DFT results

BLYP predicts that a rhombohedral RhF3(11-20) slab (space group R-3c) (9.8 Å film) has a VBM depth below vacuum of 6.64 eV. PBE+D3(BJ) predicts that trigonal Sb2Cl3I3 (space group P31m) has a G_VRH of 5.97 GPa, a VRH-averaged elastic modulus E of 15.14 GPa, a C11 of 28.84 GPa, a C12 of 9.69 GPa and a C13 of 3.20 GPa. rigid-ion Morse (force field) gives rhombohedral SnZn2SiO6 (space group R3) a vt (polycrystal) of 3.906 km s⁻¹ and a θD from elastic constants of 606.3 K. SevenNet-0 (machine-learned potential) gives a hcp Y(0001) slab (8.4 Å film) a surface formation energy of 0.52 J/m². LAK gives a (110) film of Si2N2O (about 9 Å thick, with Sb for the outermost N) a VBM depth below vacuum of 5.01 eV. rev-vdW-DF2 gives neutral antisite tungsten on the selenium sublattice (site 2 of 6) in trigonal Mo3WSe6Te2 (space group P3m1) (36-atom cell) (remark: doubtful: the moment doesn't fit the electron count, so bands are partly filled on this k-mesh) a computed electronic gap between occupied and empty levels of 0.000 eV. RPBE predicts that a C40 NbSi2(0001) slab (space group P6422) (6.6 Å film) (remark: doubtful: it includes the strain energy of another functional's geometry) has a surface formation energy of 2.10 J/m². PBE gives MgCd2ZnO4 (space group Amm2) an average volume per atom of 15.1 Å3/atom. PBEsol predicts that platinum incorporated on the palladium sublattice in CsCl-type PdLi (space group Pm-3m) (1 in 16) has an energy of substitution of -0.13 eV. MACE-MPA-0 (machine-learned potential) gives cubic Si2GeN4 (space group Fd-3m) a ΔEf of -0.73 eV atom⁻¹. PBEsol predicts that a rhombohedral AlInAsSb(11-20) slab (space group R3m) (3.9 Å film) has a computed Eg^dir of 1.161 eV. EAM (force field) gives the (010) surface of CoFe (space group Cmmm) (12.1 Å film) a surface formation energy of 1.77 J/m². PBE predicts that fluorine incorporated on the oxygen sublattice in hexagonal La2O3 (space group P6/mmm) (1 in 18) has a cell parameter a of 6.379 Å, a c-axis length of 3.286 Å, a ⟨d⟩ from the doped site to its 4 NNs of 2.576 Å and a relative change in mean atomic volume of 0.258 %. PBE predicts that the (0 1 0) face of cerussite (PbCO3) (5.2 Å film) has a VBM depth below vacuum of 6.59 eV. MACE-MPA-0 (machine-learned potential) gives an orthorhombic Co2Rh(0 1 0) slab (space group Immm) (9.0 Å film) a surface formation energy of 2.37 J/m². PBE predicts that chlorargyrite (AgCl) has a cell parameter a of 5.605 Å, a ρ of 5.406 g/cm³, a mean nearest-neighbour (NN) spacing of 2.802 Å and a smallest interatomic separation of 2.802 Å. Experimentally, it has a = 5.547 Å (sodium chloride structure) and a density of 5.56 g/cm³ (face centered cubic).